DFT results

tetragonal (P42/nmc) Hf0.5Zr0.5O2:Sr with Sr at a cation-site fraction of 3.12% and compensating V_O at an O-site fraction of 1.56%, epitaxial constraint: polar phase (001), biaxial strain -3%, orientation of lowest energy for this phase, 1 SQS, Zr16Hf15SrO63 / r²SCAN+rVV10 / effective coordination number of Sr 6.8 / mean bond length of Sr 2.422 Å / effective coordination number of Hf 6.5 / mean bond length of Hf 2.114 Å / effective coordination number of Zr 6.5 / mean bond length of Zr 2.132 Å
monoclinic P21/c HfO2 with 3.12% cation-site Sr doping and 1.56% of O sites vacant for charge compensation, epitaxial constraint: polar phase (001), biaxial strain +3%, orientation of lowest energy for this phase, 1 SQS, Hf31SrO63 / r²SCAN+rVV10 / effective coordination number of Sr 5.7 / mean bond length of Sr 2.392 Å / effective coordination number of Hf 6.5 / mean bond length of Hf 2.127 Å / effective coordination number of O 3.4 / mean bond length of O 2.132 Å